Ho5Tl3 (space group P63/mcm), temperature: 300 / self-consistent phonons (a learned potential corrected by r2SCAN, on DFT's structure as the potential relaxed it when warm) / lowest static phonon frequency in the supercell at 300 K (SCPH, r2SCAN-corrected potential) -9 cm⁻¹ / static-limit frequency of the lowest-lying mode that doubles the unit cell, from SCPH at 300 K with a machine-learned potential corrected to the r2SCAN level -9 cm⁻¹ / static frequency of the lowest Γ-point optical phonon at 300 K from SCPH with an r2SCAN-corrected potential 9 cm⁻¹ / anharmonicity score σ^A with quantum zero-point fluctuations at 300 K from SCPH using an r2SCAN-corrected machine-learned potential 0.35 / SCPH atomic volume at 300 K using an r2SCAN-corrected potential 28.67 Å³/atom / vibrational free energy at 300 K from SCPH with an r2SCAN-corrected potential -83.5 meV atom⁻¹
KSbF6 (space group Ia-3), temperature: 300 / self-consistent phonons (a learned potential corrected by r2SCAN, on DFT's structure as the potential relaxed it when warm) / lowest static phonon frequency in the supercell at 300 K (SCPH, r2SCAN-corrected potential) 7 cm⁻¹ / static-limit frequency of the lowest-lying mode that doubles the unit cell, from SCPH at 300 K with a machine-learned potential corrected to the r2SCAN level 14 cm⁻¹ / static frequency of the lowest Γ-point optical phonon at 300 K from SCPH with an r2SCAN-corrected potential 7 cm⁻¹ / lowest optical ω_static(Γ), if polar (SCPH, 300 K, r2SCAN-corrected MLP) 7 cm⁻¹ / anharmonicity score σ^A with quantum zero-point fluctuations at 300 K from SCPH using an r2SCAN-corrected machine-learned potential 0.30 / SCPH atomic volume at 300 K using an r2SCAN-corrected potential 16.96 Å³/atom